DFT results

Crystal; Space group; Case; Functional; Remark; Result
diamond cubic Si; Fd-3m; Sb on Si's site next to Zn on Si's site, in its lowest form at each charge; HSE06 hybrid DFT; -; "ΔE_form at ε_vol = -1.5% (hydrostatic), q = -1, E_F at VBM 121 meV; ΔE_form at ε_vol = +1.5% (hydrostatic), q = -1, E_F at VBM -120 meV; formation energy shift for q = -1 at E_F = E_V under -2% in-plane biaxial strain on (001), energetically preferred orientation 99 meV; formation energy shift for q = -1 at E_F = E_V under +2% in-plane biaxial strain on (001), energetically preferred orientation -379 meV; strain-induced shift in formation energy for the lowest-energy defect orientation, uniaxial stress along [110], -1% strain, q = -1, E_F = E_VBM -32 meV; strain-induced shift in formation energy for the lowest-energy defect orientation, uniaxial stress along [110], +1% strain, q = -1, E_F = E_VBM -92 meV"
alpha-quartz silica; -; (F_O–Hf_Si) defect complex, in its lowest form at each charge; HSE06 hybrid DFT; not checked against measurements; "ΔE_form at ε_vol = -1.5% (hydrostatic), q = +1, E_F at VBM 27 meV; ΔE_form at ε_vol = +1.5% (hydrostatic), q = +1, E_F at VBM -18 meV; strain-induced shift in formation energy under -2% in-plane biaxial strain on (001), q = +1, E_F = E_VBM 71 meV; strain-induced shift in formation energy under +2% in-plane biaxial strain on (001), q = +1, E_F = E_VBM -12 meV; strain-induced shift in formation energy for the lowest-energy defect orientation, uniaxial stress along [100], -1% strain, q = +1, E_F = E_VBM -34 meV; strain-induced shift in formation energy for the lowest-energy defect orientation, uniaxial stress along [100], +1% strain, q = +1, E_F = E_VBM -47 meV"
m-zirconia; -; (Ca_Zr–Ti_Zr) defect complex, in its lowest form at each charge; HSE06 hybrid DFT; not checked against measurements; "ΔE_form at ε_vol = -1.5% (hydrostatic), q = -2, E_F at VBM 96 meV; ΔE_form at ε_vol = +1.5% (hydrostatic), q = -2, E_F at VBM -73 meV; strain-induced shift in formation energy under -2% in-plane biaxial strain on (001), q = -2, E_F = E_VBM 218 meV; strain-induced shift in formation energy under +2% in-plane biaxial strain on (001), q = -2, E_F = E_VBM -164 meV; change in defect formation energy at -1% strain under uniaxial stress along [100], charge state -2, Fermi level at the VBM 95 meV; change in defect formation energy at +1% strain under uniaxial stress along [100], charge state -2, Fermi level at the VBM -94 meV"
wurtzite gallium nitride; P63mc; (Be_Ga–Zn_Ga) defect complex, in its lowest form at each charge; HSE06 hybrid DFT; not checked against measurements; "ΔE_form at ε_vol = -1.5% (hydrostatic), q = -1, E_F at VBM -85 meV; ΔE_form at ε_vol = +1.5% (hydrostatic), q = -1, E_F at VBM 72 meV; strain-induced shift in formation energy under -2% in-plane biaxial strain on (001), q = -1, E_F = E_VBM -309 meV; strain-induced shift in formation energy under +2% in-plane biaxial strain on (001), q = -1, E_F = E_VBM 48 meV; strain-induced shift in formation energy for the lowest-energy defect orientation, uniaxial stress along [100], -1% strain, q = -1, E_F = E_VBM -96 meV; strain-induced shift in formation energy for the lowest-energy defect orientation, uniaxial stress along [100], +1% strain, q = -1, E_F = E_VBM -15 meV"
ZB gallium arsenide; -; Ag_Ga center, in its lowest form at each charge; HSE06 hybrid DFT; -; "change in defect formation energy at -1.5% volumetric strain under hydrostatic deformation, charge state 0 38 meV; change in defect formation energy at +1.5% volumetric strain under hydrostatic deformation, charge state 0 -39 meV; change in defect formation energy at -2% biaxial strain in the (001) plane, most favorable orientation, charge state 0 -92 meV; change in defect formation energy at +2% biaxial strain in the (001) plane, most favorable orientation, charge state 0 -135 meV; E_form(ε = -1%) − E_form(ε = 0), uniaxial σ ∥ [110], q = 0, lowest-energy orientation -16 meV"
wurtzite aluminum nitride; P63mc; (Be_Al–Li_Al) defect complex, in its lowest form at each charge; HSE06 hybrid DFT; "the pair may not be bound; not checked against measurements"; "ΔE_form at ε_vol = -1.5% (hydrostatic), q = -2, E_F at VBM -4 meV; ΔE_form at ε_vol = +1.5% (hydrostatic), q = -2, E_F at VBM -10 meV; strain-induced shift in formation energy under -2% in-plane biaxial strain on (001), q = -2, E_F = E_VBM 332 meV; strain-induced shift in formation energy under +2% in-plane biaxial strain on (001), q = -2, E_F = E_VBM -475 meV; strain-induced shift in formation energy for the lowest-energy defect orientation, uniaxial stress along [100], -1% strain, q = -2, E_F = E_VBM 67 meV; strain-induced shift in formation energy for the lowest-energy defect orientation, uniaxial stress along [100], +1% strain, q = -2, E_F = E_VBM -88 meV"
beta-gallium oxide; C2/m; (S_O–O_i) defect complex, in its lowest form at each charge; HSE06 hybrid DFT; not checked against measurements; "change in defect formation energy at -1.5% volumetric strain under hydrostatic deformation, charge state 0 344 meV; change in defect formation energy at +1.5% volumetric strain under hydrostatic deformation, charge state 0 -332 meV; formation energy at -2% (001) biaxial strain relative to the unstrained crystal, q = 0 487 meV; formation energy at +2% (001) biaxial strain relative to the unstrained crystal, q = 0 -439 meV; strain-induced shift in formation energy for charge state q = 0, uniaxial stress along [100], ε = -1% 36 meV; strain-induced shift in formation energy for charge state q = 0, uniaxial stress along [100], ε = +1% -27 meV"
θ-alumina; C2/m; (Hf_Al–Mg_Al) defect complex, in its lowest form at each charge; HSE06 hybrid DFT; "the supercell may bias an open shell's anisotropy; not checked against measurements"; "ΔE_form at ε_vol = -1.5% (hydrostatic), q = +1, E_F at VBM 326 meV; ΔE_form at ε_vol = +1.5% (hydrostatic), q = +1, E_F at VBM -323 meV; strain-induced shift in formation energy under -2% in-plane biaxial strain on (001), q = +1, E_F = E_VBM 634 meV; strain-induced shift in formation energy under +2% in-plane biaxial strain on (001), q = +1, E_F = E_VBM -654 meV; change in defect formation energy at -1% strain under uniaxial stress along [100], charge state +1, Fermi level at the VBM 79 meV; change in defect formation energy at +1% strain under uniaxial stress along [100], charge state +1, Fermi level at the VBM -80 meV"
diamond (carbon); -; (S_C–H_i) defect complex, in its lowest form at each charge; HSE06 hybrid DFT; -; "change in defect formation energy at -1.5% volumetric strain under hydrostatic deformation, charge state 0 459 meV; change in defect formation energy at +1.5% volumetric strain under hydrostatic deformation, charge state 0 -449 meV; change in defect formation energy at -2% biaxial strain in the (001) plane, most favorable orientation, charge state 0 966 meV; change in defect formation energy at +2% biaxial strain in the (001) plane, most favorable orientation, charge state 0 -1227 meV; E_form(ε = -1%) − E_form(ε = 0), uniaxial σ ∥ [110], q = 0, lowest-energy orientation 148 meV; E_form(ε = +1%) − E_form(ε = 0), uniaxial σ ∥ [110], q = 0, lowest-energy orientation -469 meV"
4H-SiC; P63mc; Be on Si's site next to vanadium (V, which isn't a vacancy) on Si's site, in its lowest form at each charge; HSE06 hybrid DFT; not checked against measurements; "ΔE_form at ε_vol = -1.5% (hydrostatic), q = -1, E_F at VBM 14 meV; ΔE_form at ε_vol = +1.5% (hydrostatic), q = -1, E_F at VBM -20 meV; strain-induced shift in formation energy under -2% in-plane biaxial strain on (001), q = -1, E_F = E_VBM 8 meV; strain-induced shift in formation energy under +2% in-plane biaxial strain on (001), q = -1, E_F = E_VBM -263 meV; strain-induced shift in formation energy for the lowest-energy defect orientation, uniaxial stress along [100], -1% strain, q = -1, E_F = E_VBM -57 meV; strain-induced shift in formation energy for the lowest-energy defect orientation, uniaxial stress along [100], +1% strain, q = -1, E_F = E_VBM -88 meV"
cubic yttrium oxide; -; (Ge_Y–Si_Y) defect complex, in its lowest form at each charge; HSE06 hybrid DFT; not checked against measurements; "change in defect formation energy at -1.5% volumetric strain under hydrostatic deformation, charge state 0 -126 meV; change in defect formation energy at +1.5% volumetric strain under hydrostatic deformation, charge state 0 98 meV; change in defect formation energy at -2% biaxial strain in the (001) plane, most favorable orientation, charge state 0 -294 meV; change in defect formation energy at +2% biaxial strain in the (001) plane, most favorable orientation, charge state 0 9 meV; E_form(ε = -1%) − E_form(ε = 0), uniaxial σ ∥ [110], q = 0, lowest-energy orientation -75 meV; E_form(ε = +1%) − E_form(ε = 0), uniaxial σ ∥ [110], q = 0, lowest-energy orientation -2 meV"
cubic boron nitride; -; (C_N–Si_B) defect complex, in its lowest form at each charge; HSE06 hybrid DFT; not checked against measurements; ΔE_form at ε_vol = -1.5% (hydrostatic), q = +1, E_F at VBM 319 meV
A-type lanthanum oxide; -; (F_O–Y_La) defect complex, in its lowest form at each charge; HSE06 hybrid DFT; not checked against measurements; "ΔE_form at ε_vol = -1.5% (hydrostatic), q = +1, E_F at VBM -40 meV; ΔE_form at ε_vol = +1.5% (hydrostatic), q = +1, E_F at VBM 31 meV; strain-induced shift in formation energy under -2% in-plane biaxial strain on (001), q = +1, E_F = E_VBM -31 meV; strain-induced shift in formation energy under +2% in-plane biaxial strain on (001), q = +1, E_F = E_VBM 106 meV; strain-induced shift in formation energy for the lowest-energy defect orientation, uniaxial stress along [100], -1% strain, q = +1, E_F = E_VBM 19 meV; strain-induced shift in formation energy for the lowest-energy defect orientation, uniaxial stress along [100], +1% strain, q = +1, E_F = E_VBM 15 meV"
zinc-blende cadmium telluride; F-43m; Vac_Te center, in its lowest form at each charge; HSE06 hybrid DFT; not checked against measurements; "ΔE_form at ε_vol = -1.5% (hydrostatic), q = +2, E_F at VBM 140 meV; ΔE_form at ε_vol = +1.5% (hydrostatic), q = +2, E_F at VBM -141 meV; formation energy shift for q = +2 at E_F = E_V under -2% in-plane biaxial strain on (001), energetically preferred orientation 223 meV; formation energy shift for q = +2 at E_F = E_V under +2% in-plane biaxial strain on (001), energetically preferred orientation 34 meV; strain-induced shift in formation energy for the lowest-energy defect orientation, uniaxial stress along [110], -1% strain, q = +2, E_F = E_VBM 110 meV; strain-induced shift in formation energy for the lowest-energy defect orientation, uniaxial stress along [110], +1% strain, q = +2, E_F = E_VBM 12 meV"